First-principles data

r2SCAN+U+rVV10 gives Cd1 Cl9 Cr2 K3 (P-3m1, No. 164) a magnetisation of 0.25 T and a spin polarisation at Fermi level of 100 %.
r2SCAN+U predicts that LiFePO4 (Pnma) has an energy above hull of 0.0 meV/atom and a density of 3.60 g/cm³. Experimentally, it has a density of 3.44 g/cm³.